DFT results

copper germanium telluride (Imm2), (010)-oriented surface, t$_{film}$ = 6.3 Å
functional: r2SCAN+SOC
remark: doubtful: it includes the strain energy of another functional's geometry
surface energy γ: 0.34 J/m²

Cd$_{2}$OTe (I-42d), (110)-oriented surface, t$_{film}$ = 6.1 Å
functional: SevenNet-l3i5 (machine-learned potential)
surface energy γ: 0.34 J/m²

Nb$_{3}$CN$_{2}$ (P2$_{1}$), (110)-oriented surface, t$_{film}$ = 8.8 Å
functional: GGA-PBEsol
surface energy γ: 3.10 J/m²

Cu2HgSiSeTe3 (Cm), (010) surface, 8.5 Å film
functional: r2SCAN+SOC
remark: doubtful: it includes the strain energy of another functional's geometry
surface energy γ: 0.42 J/m²

Fe$_{4}$IrAl$_{5}$ (P4/mmm), (110)-oriented surface, t$_{film}$ = 8.2 Å
functional: GGA-PBEsol
surface energy γ: 2.29 J/m²

SrYAgSTe$_{2}$ (Cmcm), (010)-oriented surface, t$_{film}$ = 14.3 Å
functional: HISS
remark: doubtful: it includes the strain energy of another functional's geometry
surface energy γ: 0.54 J/m²

Y$_{2}$GeSb (Cmcm), (001)-oriented surface, t$_{film}$ = 6.1 Å
functional: PET-OMAD-S (machine-learned potential)
surface energy γ: 1.11 J/m²

HfZr$_{5}$N$_{5}$ (C2/m), (100)-oriented surface, t$_{film}$ = 9.6 Å
functional: GGA-PBEsol
surface energy γ: 3.09 J/m²

RuAl6Si2 (P-62m), (10-10) surface, 5.8 Å film
functional: PET-OMAD-S (machine-learned potential)
surface energy γ: 1.02 J/m²

Y$_{3}$Au$_{2}$Zn (P4/mmm), (110)-oriented surface, t$_{film}$ = 7.5 Å
functional: PET-OMAD-S (machine-learned potential)
surface energy γ: 1.01 J/m²

RhCo$_{2}$Pt (I-4m2), (100)-oriented surface, t$_{film}$ = 5.5 Å
functional: optB88-vdW
remark: doubtful: it includes the strain energy of another functional's geometry
surface energy γ: 2.57 J/m²

MgSn$_{5}$ (P-62m), (10-10)-oriented surface, t$_{film}$ = 14.8 Å
functional: r²SCAN
surface energy γ: 0.22 J/m²

Hf2CoNi6 (C2/m), (001) surface, 5.9 Å film
functional: GGA-PBEsol
surface energy γ: 2.51 J/m²

Mg$_{2}$ZnTe$_{3}$ (Cc), (010)-oriented surface, t$_{film}$ = 13.4 Å
functional: PET-MAD-S 1.6 (machine-learned potential)
surface energy γ: 0.35 J/m²

Co4Ga3Al (P4/mmm), (110) surface, 6.0 Å film
functional: r²SCAN
surface energy γ: 1.89 J/m²

Ba$_{2}$GaSn$_{6}$ (Fm-3m), (110)-oriented surface, t$_{film}$ = 10.8 Å
functional: GGA-PBEsol
remark: doubtful: the cell's symmetry or starting geometry may have kept it from a lower structure
surface energy γ: 0.47 J/m²